Relaxed structures from a DFT study of the Ga vacancy at the As core of the perfect 60° dislocation in GaAs (F-43m)

They can include metastable forms and reference structures, such as a clean host or a free molecule. Learned potentials proposed many of the starting structures, and made any amorphous part.

The defect in the dipole's cell (As288Ga287, charge -2, net moment 1 μB), relaxed in r2SCAN:
575
Lattice="18.9511 -19.7375 -0.8986 22.6495 19.7375 0.508 0 0 16.0337" pbc="T T T"
As 24.806 -0.423 -0.216
As 23.015 -3.706 0.027
Ga 18.331 -2.912 0.031
Ga 25.318 -2.858 0.022
As 12.899 -0.524 -0.011
As 16.111 -3.813 0.139
As 20.648 -16.864 0.201
Ga 23.028 -16.026 0.193
As 23.19 -13.556 0.23
Ga 25.554 -12.756 0.245
As 25.605 -10.263 0.232
Ga 20.93 -9.458 0.224
As 20.876 -6.996 0.173
As 27.955 -6.9 0.212
Ga 16.284 -6.239 0.238
Ga 23.181 -6.169 0.15
As 30.341 -3.42 0.186
Ga 16.122 -16.049 0.259
As 16.277 -13.597 0.32
Ga 18.582 -12.755 0.26
As 18.629 -10.301 0.268
Ga 27.949 -9.416 0.273
Ga 30.3 -5.971 0.278
Ga 11.967 -2.906 0.323
Ga 14.076 -9.516 0.378
As 14.028 -7.103 0.376
As 11.783 -10.298 0.504
Ga 32.884 -2.729 0.488
Ga 9.558 -6.197 0.609
As 7.241 -6.967 0.711
As 9.664 -3.773 0.682
As 40.438 -0.441 0.652
As 33.518 -0.312 0.711
Ga 35.924 0.438 0.671
Ga 5.207 -2.837 0.846
As 36.459 2.863 0.829
Ga 8.253 0.314 0.908
As 5.782 -0.432 1.039
Ga 1.208 0.436 1.037
Ga 32.123 3.965 1.006
Ga 34.436 7.034 0.955
As 8.817 2.762 1.115
As 32.121 6.356 1.059
As 29.883 3.121 1.168
Ga 11.339 3.499 1.154
Ga 29.848 10.347 1.159
As 11.297 6.041 1.251
Ga 13.633 6.935 1.322
Ga 27.564 7.113 1.251
As 13.652 9.459 1.277
As 27.549 9.54 1.259
Ga 15.997 10.276 1.347
Ga 22.971 10.282 1.35
Ga 25.346 13.6 1.333
As 16.186 2.821 1.428
Ga 25.438 3.756 1.416
As 18.381 6.14 1.407
As 25.315 6.207 1.356
Ga 20.689 6.975 1.405
As 20.664 9.439 1.375
As 23.04 12.739 1.375
As 16.067 12.764 1.351
Ga 18.428 13.558 1.393
As 18.631 16.02 1.45
As 25.534 16.048 1.407
As 23.199 2.871 1.51
Ga 18.499 3.667 1.487
Ga 21.007 16.861 1.458
Ga 16.694 0.398 1.675
Ga 23.606 0.43 1.747
As 14.552 -0.738 1.793
As 21.352 -0.438 1.774
As 28.262 -0.347 1.784
Ga 21.798 -2.878 2.003
Ga 30.272 0.893 2.03
As 19.528 -3.728 2.052
As 26.602 -3.642 2.069
Ga 28.951 -2.752 2.122
As 17.202 -16.892 2.25
Ga 19.538 -16.032 2.212
Ga 22.041 -12.736 2.235
As 22.094 -10.269 2.23
Ga 24.423 -9.446 2.227
As 17.432 -7.043 2.248
As 24.389 -6.97 2.169
Ga 19.704 -6.183 2.175
Ga 26.713 -6.12 2.192
Ga 15.027 -3.102 2.222
As 19.712 -13.573 2.258
Ga 15.179 -12.751 2.339
As 29.113 -10.294 2.297
Ga 17.489 -9.484 2.281
As 31.476 -6.873 2.312
As 15.204 -10.319 2.372
Ga 12.894 -6.324 2.403
As 12.803 -3.926 2.38
Ga 10.633 -9.507 2.522
Ga 33.856 -6.115 2.451
As 34.022 -3.634 2.499
As 10.616 -7.106 2.578
Ga 36.46 -2.863 2.561
Ga 6.105 -6.178 2.735
Ga 8.535 -3.043 2.738
As 36.985 -0.434 2.666
Ga 39.363 0.411 2.664
As 6.223 -3.75 2.818
Ga 32.564 0.72 2.756
Ga 35.451 3.779 2.854
As 35.533 6.203 2.938
As 9.109 -0.678 3.024
As 2.301 -0.416 3.025
Ga 4.695 0.433 3.032
As 33.158 3.08 2.977
As 5.212 2.868 3.092
Ga 7.658 3.628 3.108
Ga 30.986 7.124 3.084
As 30.963 9.527 3.139
Ga 28.752 3.92 3.185
As 7.756 6.124 3.156
As 28.705 6.329 3.238
Ga 10.131 6.915 3.232
As 12.658 2.711 3.262
As 24.119 9.465 3.345
Ga 12.485 10.335 3.26
Ga 26.401 10.326 3.276
As 26.451 12.761 3.318
As 26.587 2.923 3.427
Ga 14.972 3.622 3.42
As 14.866 6.118 3.35
As 21.872 6.163 3.414
Ga 17.19 6.963 3.398
Ga 24.153 7.014 3.362
As 17.176 9.443 3.36
Ga 19.505 10.263 3.379
As 19.578 12.729 3.393
Ga 21.91 13.565 3.387
As 22.115 16.021 3.449
Ga 24.455 16.892 3.423
Ga 13.171 0.261 3.529
As 19.74 2.856 3.521
Ga 22.017 3.705 3.496
Ga 20.143 0.412 3.737
Ga 27.034 0.504 3.737
As 17.884 -0.453 3.754
As 24.807 -0.419 3.794
As 23.016 -3.701 4.037
Ga 18.367 -2.884 4.043
Ga 25.319 -2.854 4.031
As 20.652 -16.865 4.206
Ga 23.031 -16.028 4.199
As 23.19 -13.558 4.237
As 25.606 -10.266 4.24
Ga 20.929 -9.457 4.234
As 20.879 -6.996 4.185
As 27.955 -6.902 4.22
Ga 23.182 -6.164 4.159
As 16.172 -3.832 4.218
As 30.34 -3.42 4.195
Ga 16.12 -16.049 4.266
As 16.277 -13.597 4.328
Ga 18.58 -12.754 4.27
Ga 25.553 -12.759 4.254
As 18.629 -10.3 4.281
Ga 27.95 -9.42 4.281
Ga 16.297 -6.261 4.277
Ga 30.3 -5.973 4.287
Ga 14.074 -9.508 4.393
As 14.03 -7.091 4.401
Ga 11.682 -3.065 4.379
As 11.162 -0.693 4.377
As 11.78 -10.285 4.506
Ga 32.883 -2.729 4.497
Ga 9.485 -6.356 4.616
As 7.171 -7.039 4.721
As 9.485 -3.975 4.722
As 40.446 -0.443 4.655
As 33.515 -0.312 4.72
Ga 35.921 0.438 4.679
As 36.458 2.863 4.837
Ga 5.215 -2.848 4.851
As 5.749 -0.432 5.049
Ga 8.181 0.348 5.022
Ga 1.221 0.434 5.034
Ga 32.122 3.97 5.013
Ga 34.434 7.045 4.96
As 8.83 2.764 5.127
As 32.12 6.362 5.065
As 29.882 3.125 5.176
Ga 11.365 3.446 5.248
As 11.311 6.007 5.25
Ga 29.815 10.292 5.168
Ga 13.645 6.925 5.332
Ga 27.552 7.09 5.259
As 13.654 9.45 5.283
As 27.521 9.509 5.268
Ga 25.349 13.599 5.337
Ga 25.433 3.748 5.425
As 18.396 6.155 5.418
As 25.304 6.195 5.364
Ga 20.701 6.985 5.415
As 20.67 9.447 5.383
Ga 15.999 10.274 5.355
Ga 22.976 10.286 5.357
As 23.042 12.742 5.381
As 16.067 12.762 5.359
Ga 18.429 13.557 5.4
As 25.537 16.048 5.408
As 16.243 2.836 5.479
As 23.193 2.868 5.519
Ga 18.542 3.688 5.507
As 18.633 16.019 5.457
Ga 21.01 16.86 5.463
As 14.461 -0.544 5.643
Ga 16.682 0.393 5.723
As 21.349 -0.437 5.785
As 28.259 -0.344 5.796
Ga 23.603 0.429 5.757
Ga 21.806 -2.875 6.02
Ga 30.27 0.897 6.039
As 19.538 -3.718 6.069
As 26.601 -3.637 6.077
Ga 14.941 -2.94 6.137
Ga 28.951 -2.749 6.13
Ga 19.538 -16.034 6.217
Ga 22.039 -12.735 6.241
As 22.095 -10.268 6.238
Ga 24.422 -9.443 6.232
As 24.389 -6.966 6.177
Ga 19.709 -6.176 6.185
Ga 26.713 -6.114 6.197
As 17.202 -16.895 6.254
As 19.712 -13.576 6.264
Ga 15.179 -12.752 6.347
As 29.115 -10.306 6.299
Ga 17.493 -9.49 6.299
As 17.443 -7.048 6.277
As 31.477 -6.877 6.319
As 15.206 -10.321 6.379
Ga 12.88 -6.282 6.412
As 12.758 -3.87 6.39
Ga 10.638 -9.518 6.539
Ga 33.857 -6.117 6.459
As 34.023 -3.635 6.506
As 10.616 -7.12 6.597
Ga 36.461 -2.865 6.568
As 36.985 -0.436 6.671
Ga 39.363 0.409 6.665
Ga 6.086 -6.196 6.752
As 6.179 -3.765 6.844
Ga 8.485 -3.081 6.777
Ga 32.563 0.722 6.764
Ga 35.45 3.782 6.861
As 35.531 6.207 6.943
As 2.295 -0.416 7.033
As 33.158 3.082 6.984
As 9.074 -0.712 7.074
Ga 4.68 0.434 7.055
As 5.212 2.866 7.099
Ga 7.661 3.624 7.135
Ga 30.985 7.12 7.096
Ga 28.75 3.916 7.195
As 7.758 6.12 7.163
As 28.703 6.325 7.248
Ga 10.137 6.898 7.234
As 30.962 9.521 7.15
As 12.658 2.713 7.323
Ga 12.486 10.329 7.267
Ga 26.393 10.317 7.288
As 26.435 12.751 7.33
As 26.583 2.921 7.437
Ga 14.976 3.638 7.44
As 14.868 6.126 7.367
As 21.872 6.164 7.425
Ga 17.196 6.967 7.41
Ga 24.152 7.011 7.373
As 17.177 9.446 7.37
As 24.112 9.46 7.356
Ga 19.507 10.265 7.388
As 19.579 12.73 7.401
Ga 21.911 13.565 7.395
Ga 24.457 16.89 7.429
Ga 13.15 0.249 7.521
As 19.75 2.86 7.542
Ga 22.024 3.707 7.51
As 22.117 16.021 7.455
Ga 27.025 0.502 7.749
As 17.892 -0.445 7.779
As 24.796 -0.42 7.81
Ga 20.149 0.414 7.753
Ga 18.34 -2.879 8.045
Ga 25.321 -2.854 8.043
As 23.02 -3.701 8.05
As 20.647 -16.867 8.211
Ga 23.025 -16.024 8.206
As 23.189 -13.555 8.241
As 25.606 -10.261 8.242
Ga 20.932 -9.456 8.242
As 20.881 -6.994 8.195
As 27.956 -6.896 8.221
Ga 23.184 -6.165 8.169
As 16.106 -3.755 8.154
As 30.342 -3.419 8.201
Ga 16.122 -16.054 8.273
As 16.279 -13.603 8.333
Ga 18.584 -12.762 8.28
Ga 25.551 -12.754 8.259
As 18.635 -10.309 8.291
Ga 27.948 -9.411 8.278
Ga 16.271 -6.202 8.261
Ga 30.302 -5.971 8.291
Ga 14.073 -9.503 8.393
As 14.021 -7.083 8.395
Ga 11.652 -3.036 8.414
As 11.137 -0.663 8.432
As 11.782 -10.292 8.521
Ga 32.886 -2.728 8.504
Ga 9.479 -6.362 8.631
As 7.165 -7.044 8.735
As 9.472 -3.981 8.749
As 40.438 -0.443 8.66
As 33.518 -0.311 8.727
Ga 35.924 0.439 8.686
As 36.457 2.865 8.844
Ga 5.186 -2.852 8.879
Ga 1.205 0.434 9.039
Ga 32.123 3.967 9.022
Ga 34.436 7.039 8.972
As 5.723 -0.436 9.069
Ga 8.16 0.325 9.079
As 8.815 2.751 9.149
As 32.122 6.358 9.076
As 29.883 3.122 9.184
Ga 29.812 10.287 9.178
Ga 11.34 3.464 9.287
As 11.302 6.02 9.265
Ga 13.64 6.928 9.349
Ga 27.549 7.085 9.269
As 13.653 9.452 9.294
As 27.517 9.504 9.278
Ga 25.43 3.743 9.437
As 18.391 6.154 9.431
As 25.301 6.19 9.375
Ga 20.698 6.982 9.425
As 20.665 9.444 9.394
Ga 15.999 10.274 9.367
Ga 22.971 10.282 9.368
As 23.033 12.738 9.392
As 16.068 12.762 9.368
Ga 18.43 13.556 9.41
Ga 25.338 13.594 9.352
As 25.517 16.043 9.424
As 16.232 2.836 9.495
As 23.19 2.865 9.534
Ga 18.532 3.687 9.519
As 18.634 16.019 9.465
Ga 21.012 16.858 9.471
As 14.442 -0.531 9.69
Ga 16.669 0.392 9.743
As 21.323 -0.437 9.814
As 28.262 -0.347 9.8
Ga 23.585 0.425 9.776
Ga 21.793 -2.875 10.023
Ga 30.272 0.894 10.043
As 19.522 -3.717 10.068
As 26.604 -3.642 10.087
Ga 14.935 -2.932 10.142
Ga 28.952 -2.752 10.139
Ga 19.54 -16.038 10.227
As 22.098 -10.271 10.246
Ga 24.426 -9.446 10.241
As 24.392 -6.97 10.185
Ga 19.701 -6.174 10.19
Ga 26.716 -6.12 10.206
As 17.203 -16.895 10.264
As 19.715 -13.579 10.274
Ga 22.043 -12.739 10.251
As 29.108 -10.275 10.297
Ga 17.488 -9.48 10.292
As 17.43 -7.034 10.254
As 31.478 -6.868 10.326
Ga 15.181 -12.756 10.35
As 15.207 -10.326 10.376
Ga 12.88 -6.297 10.414
As 12.764 -3.889 10.381
Ga 33.858 -6.112 10.467
As 34.025 -3.632 10.514
Ga 10.637 -9.52 10.551
As 10.614 -7.122 10.61
Ga 36.463 -2.863 10.576
As 36.987 -0.434 10.68
Ga 39.367 0.409 10.678
Ga 6.079 -6.199 10.765
Ga 8.47 -3.085 10.805
Ga 32.565 0.721 10.772
As 6.166 -3.771 10.862
Ga 35.451 3.78 10.871
As 2.268 -0.416 11.039
As 33.158 3.081 10.993
As 35.532 6.204 10.954
As 8.999 -0.716 11.143
Ga 4.637 0.446 11.057
As 5.198 2.872 11.103
Ga 30.985 7.118 11.105
Ga 7.645 3.633 11.153
Ga 28.752 3.915 11.204
As 7.751 6.131 11.164
Ga 10.119 6.943 11.232
As 30.962 9.519 11.159
As 28.703 6.323 11.257
Ga 12.485 10.341 11.274
Ga 26.388 10.312 11.297
As 26.429 12.746 11.341
As 12.61 2.757 11.36
As 26.587 2.919 11.446
As 14.859 6.121 11.381
As 21.864 6.155 11.436
Ga 17.185 6.961 11.422
Ga 24.145 7.005 11.383
As 17.174 9.442 11.381
As 24.107 9.455 11.365
Ga 19.504 10.261 11.399
As 19.577 12.727 11.413
Ga 21.908 13.562 11.408
Ga 24.449 16.888 11.448
Ga 13.061 0.296 11.515
Ga 14.949 3.626 11.454
Ga 22.009 3.696 11.523
As 22.111 16.019 11.469
As 19.729 2.852 11.557
As 17.808 -0.45 11.836
As 24.807 -0.424 11.811
Ga 20.088 0.404 11.784
Ga 27.033 0.5 11.753
Ga 18.334 -2.88 12.048
Ga 25.317 -2.86 12.049
As 16.119 -3.789 12.135
As 23.013 -3.704 12.053
As 20.648 -16.867 12.224
Ga 23.026 -16.029 12.22
Ga 20.931 -9.458 12.248
As 20.878 -6.997 12.197
As 27.957 -6.899 12.235
Ga 23.182 -6.167 12.174
As 30.342 -3.419 12.211
Ga 16.123 -16.051 12.282
As 16.278 -13.598 12.342
As 23.191 -13.559 12.254
Ga 18.583 -12.757 12.284
Ga 25.554 -12.755 12.269
As 18.63 -10.302 12.29
As 25.606 -10.263 12.254
Ga 27.949 -9.415 12.294
Ga 16.276 -6.226 12.258
Ga 30.301 -5.971 12.302
Ga 14.078 -9.524 12.393
As 14.03 -7.112 12.387
Ga 11.652 -3.072 12.391
As 11.113 -0.707 12.411
As 11.781 -10.292 12.534
Ga 32.886 -2.728 12.513
Ga 9.48 -6.352 12.644
As 7.169 -7.043 12.743
As 40.441 -0.443 12.676
As 33.518 -0.311 12.736
Ga 35.925 0.438 12.695
As 9.464 -3.975 12.775
Ga 5.191 -2.845 12.901
As 36.46 2.863 12.852
Ga 32.123 3.967 13.032
Ga 34.434 7.039 12.982
As 5.666 -0.422 13.059
Ga 1.212 0.435 13.062
As 8.791 2.747 13.138
As 32.12 6.358 13.086
Ga 8.074 0.295 13.178
As 29.884 3.123 13.195
As 11.278 6.081 13.245
Ga 29.812 10.29 13.185
Ga 11.301 3.553 13.344
Ga 27.55 7.087 13.277
As 13.652 9.465 13.299
As 27.518 9.506 13.286
Ga 25.432 3.744 13.443
As 18.375 6.131 13.441
As 25.302 6.191 13.383
Ga 13.626 6.944 13.355
Ga 20.684 6.968 13.435
As 20.661 9.434 13.404
Ga 15.997 10.279 13.375
Ga 22.968 10.278 13.378
As 23.035 12.735 13.404
As 16.067 12.766 13.377
Ga 18.428 13.558 13.419
Ga 25.341 13.595 13.365
As 25.521 16.043 13.439
As 16.172 2.806 13.523
As 23.193 2.862 13.539
Ga 18.487 3.655 13.533
As 18.632 16.021 13.475
Ga 21.008 16.86 13.484
As 21.348 -0.445 13.798
As 28.263 -0.347 13.809
Ga 16.528 0.348 13.831
Ga 23.601 0.423 13.771
As 14.282 -0.669 13.892
Ga 21.79 -2.884 14.031
As 19.518 -3.726 14.072
As 26.602 -3.642 14.094
Ga 14.955 -3.024 14.131
Ga 28.951 -2.752 14.147
Ga 30.273 0.894 14.054
Ga 19.539 -16.033 14.238
As 24.389 -6.97 14.194
Ga 19.702 -6.18 14.194
Ga 26.714 -6.12 14.216
As 17.202 -16.892 14.274
As 19.713 -13.574 14.282
Ga 22.042 -12.737 14.259
As 22.095 -10.27 14.254
As 29.111 -10.286 14.32
Ga 17.489 -9.484 14.3
Ga 24.424 -9.446 14.251
As 17.431 -7.042 14.261
As 31.477 -6.87 14.337
As 12.784 -3.979 14.333
Ga 15.181 -12.753 14.362
As 15.206 -10.323 14.39
Ga 12.878 -6.364 14.406
Ga 33.857 -6.113 14.477
As 34.023 -3.632 14.524
Ga 10.628 -9.523 14.565
As 10.605 -7.127 14.622
Ga 36.461 -2.862 14.586
As 36.986 -0.434 14.69
Ga 39.364 0.411 14.688
Ga 6.107 -6.163 14.772
Ga 8.519 -2.897 14.796
Ga 32.566 0.72 14.781
As 6.237 -3.736 14.867
Ga 35.452 3.778 14.879
As 9.33 -0.622 15.016
As 33.16 3.08 15.002
As 35.534 6.202 14.962
As 2.281 -0.416 15.064
Ga 4.663 0.436 15.094
As 5.203 2.869 15.12
Ga 7.655 3.631 15.138
Ga 30.983 7.118 15.115
Ga 28.751 3.916 15.213
As 7.754 6.129 15.18
As 30.958 9.519 15.167
As 12.511 2.606 15.26
As 28.702 6.324 15.265
Ga 10.128 6.927 15.253
Ga 12.484 10.339 15.286
Ga 26.401 10.328 15.306
As 26.454 12.764 15.35
Ga 14.781 3.604 15.421
As 14.841 6.111 15.378
As 21.87 6.16 15.442
Ga 17.167 6.953 15.425
Ga 24.151 7.013 15.39
As 17.17 9.438 15.386
As 24.118 9.463 15.374
Ga 19.499 10.259 15.406
As 19.575 12.726 15.42
Ga 21.906 13.563 15.416
As 26.586 2.92 15.453
Ga 22.015 3.702 15.525
As 22.11 16.019 15.478
Ga 24.447 16.89 15.458
As 19.739 2.85 15.553
As 17.901 -0.477 15.782
Ga 20.148 0.408 15.76
Ga 27.033 0.501 15.762
